We ran derived from AMSET without the carriers' screening of phonons (r²SCAN's bands fitted to HSE06's, with spin-orbit coupling), and from the phonons' Boltzmann equation (r²SCAN+rVV10) on defect chalcopyrite HgIn2Te4 (space group I-4) and found that its peak figure of merit with electrons at 300 K for the calculated lattice is 0.067.

When Ag₂ZnSiTe₄ (space group I4̄, tetragonal) is calculated with derived from AMSET without the carriers' screening of phonons (r²SCAN's bands fitted to HSE06's, with spin-orbit coupling), and from the phonons' Boltzmann equation (r²SCAN+rVV10), the peak figure of merit with electrons at 300 K for the calculated lattice is 0.159.

When GeS2 (space group I-42d) is calculated with derived from AMSET without the carriers' screening of phonons (r²SCAN's bands fitted to HSE06's, with spin-orbit coupling), and from the phonons' Boltzmann equation (r²SCAN), the peak figure of merit with electrons at 300 K for the calculated lattice is 0.0242.

When Cu₂CdGeSe₃S (space group Cm, monoclinic) is calculated with derived from AMSET without the carriers' screening of phonons (r²SCAN's bands fitted to HSE06's, with spin-orbit coupling), and from the phonons' Boltzmann equation (r²SCAN), the peak figure of merit with electrons at 300 K for the calculated lattice is 0.0446.

When CaGeTe₂ (space group Pm, monoclinic) is calculated with derived from AMSET without the carriers' screening of phonons (r²SCAN's bands fitted to HSE06's, with spin-orbit coupling), and from the phonons' Boltzmann equation (r²SCAN), the peak figure of merit with electrons at 300 K for the calculated lattice is 0.0565.

We ran derived from AMSET without the carriers' screening of phonons (r²SCAN's bands fitted to HSE06's, with spin-orbit coupling), and from the phonons' Boltzmann equation (r²SCAN+rVV10) on Bi₃InSe₆ (space group R3m, rhombohedral) and found that its peak figure of merit with electrons at 300 K for the calculated lattice is 0.079.

We ran derived from AMSET without the carriers' screening of phonons (r²SCAN's bands fitted to HSE06's, with spin-orbit coupling), and from the phonons' Boltzmann equation (r²SCAN+rVV10) on Cu₂ZnSiTe₂S₂ (space group C2, monoclinic) and found that its peak figure of merit with electrons at 300 K for the calculated lattice is 0.0522.

We ran derived from AMSET without the carriers' screening of phonons (r²SCAN's bands fitted to HSE06's, with spin-orbit coupling), and from the phonons' Boltzmann equation (r²SCAN+rVV10) on BiSc(BO₃)₂ (space group R3̄, rhombohedral) and found that its peak figure of merit with electrons at 300 K for the calculated lattice is 0.0181.

We ran derived from AMSET without the carriers' screening of phonons (r²SCAN's bands fitted to HSE06's, with spin-orbit coupling), and from the phonons' Boltzmann equation (r²SCAN+rVV10) on kesterite Cu2ZnSiS4 (space group I-4) and found that its peak figure of merit with electrons at 300 K for the calculated lattice is 0.0226.

When tetragonal Cu₂S is calculated with derived from AMSET without the carriers' screening of phonons (r²SCAN's bands fitted to HSE06's, with spin-orbit coupling), and from the phonons' Boltzmann equation (r²SCAN), the peak figure of merit with electrons at 300 K for the calculated lattice is 0.2003.

When Ta₂Se₉ (space group P1̄, triclinic) is calculated with derived from AMSET without the carriers' screening of phonons (r²SCAN's bands fitted to HSE06's, with spin-orbit coupling), and from the phonons' Boltzmann equation (r²SCAN+rVV10), the peak figure of merit with electrons at 300 K for the calculated lattice is 0.13.